At the r2SCAN+D3(BJ) level, ScAs3Te6 in R3m, no. 160 shows a lowest optical phonon at the zone centre (negative if imaginary) of 14.04 cm⁻¹.

At the hybrid DFT (HSE06) level, L12 Ni3Mn (-1% uniaxial strain along [110]) shows a lowest optical phonon at the zone centre (negative if imaginary) of 205.3 cm⁻¹.